Simulation summary

When AlPtW5Ti in No. 25 is calculated with MACE-MPA-0 (machine-learned potential), the Debye temperature derived from elastic moduli is 367.0 K. When cadmium replacing indium (site 2 of 3) in In3B3P5As in No. 156 (1 out of 9) is calculated with TM (remark: doubtful: it includes the strain energy of another functional's geometry), the energy of substitution is 0.0 eV. We ran r2SCAN on niobium replacing zirconium (site 3 of 3) in Zr5HfN5 in No. 2 (1 out of 15) and found that its cell parameter a is 4.578 angstrom, its unit-cell edge length b is 5.605 angstrom, its c-axis length is 6.432 angstrom, its ⟨d⟩ from the doped site to its 5 NNs is 2.273 angstrom and its relative change in volume per atom is -0.732 %. When the (100) face of YB2C in No. 55 (6.7 Å slab) is calculated with PET-OMAD-S (machine-learned potential), the surface energy σ is 2.5 J/m2. When neutral copper on the phosphorus site (4-fold site) in Cu4La3P4O2 in No. 139 (26-atom simulation cell, with respect to the elemental phases) is calculated with N12 (remark: doubtful: it includes the strain energy of another functional's geometry), the energy of formation is 1.8 eV. We ran SOGGA on the (110) face of Ga4Ir5Nb in No. 123 (8.3 Å slab) and found that its vacuum work function is 4.9 eV. We ran r2SCAN on La2CoSiGe in Cm and found that its E_form is -0.7 eV atom⁻¹. We ran PET-OMat-S (machine-learned potential) on ordered RhAl2.25In0.75 in No. 1 and found that its average volume per atom is 17 Å³/atom. When MgLaSn in P63/mmc is calculated with mBEEF, the density of states N(E) averaged over approximately E_F ± 0.4 eV is 0.528 states/eV per atom. When FeCsCl4 in No. 62 is calculated with WC, the theoretical largest gap near E_F is 1.234 eV and the theoretical occupied-unoccupied gap is 1.234 eV. We ran r2SCAN on a neutral vacancy on the niobium sublattice in SnCuNb2 in No. 123 (32-atom host supercell) and found that its density of states N(E) averaged over approximately E_F ± 0.4 eV is 0.506 states/eV per atom. We ran SOGGA11 on Ni8PtCoMn2 in No. 10 (remark: doubtful: it includes the strain energy of another functional's geometry) and found that its E_form is 0.0 eV atom⁻¹.